At the optB88-vdW level, a neutral Sc vacancy in ScTaRuIr in F-43m (32-atom cell, from the pure elements) (remark: doubtful: it includes the strain energy of another functional's geometry) shows a formation energy of 2.0 eV.
According to PBEsol, neutral Zr on the Ti site (Zr_Ti) in tetragonal HfN₄TiZr₂ in I4̄m2, No. 119 (32 atoms per supercell, pure elements as reference) has a formation energy of -0.3 eV.
According to r2SCAN, neutral N at an interstitial site (Nᵢ) in hexagonal Al₂BFe₆ in P6̄2m, No. 189 (27 atoms per supercell, pure elements as reference) has a formation energy of 0.3 eV.
According to LDA, a neutral As-site vacancy (V_As) (site 2 of 2) in monoclinic AsIn₃PSb in Pm, No. 6 (24 atoms per supercell, pure elements as reference) (remark: doubtful: it includes the strain energy of another functional's geometry) has a formation energy of 2.4 eV.